TiPTe [Immm]
functional: HSE06
calculated VBM–CBM gap: 0.00 eV

Y4PtSe3 [I4/mmm, no. 139]
functional: r2SCAN
calculated VBM–CBM gap: 0.00 eV

Li2Ba2UN4 [C2/m, no. 12]
functional: HSE06
calculated VBM–CBM gap: 1.94 eV

C15H10ClFO2S [P-1, no. 2]
functional: r²SCAN+rVV10
calculated VBM–CBM gap: 2.71 eV

Ba2AgTaO6 [Fm-3m]
functional: HSE06
calculated VBM–CBM gap: 1.69 eV

SrCa2Sc6O12 [P-3, no. 147]
functional: r2SCAN
calculated VBM–CBM gap: 3.52 eV

CaNiH4 [Cmcm, no. 63]
functional: HSE06
calculated VBM–CBM gap: 1.01 eV

Mg12PtIn3 [P4/mmm, no. 123]
functional: r2SCAN
calculated VBM–CBM gap: 0.00 eV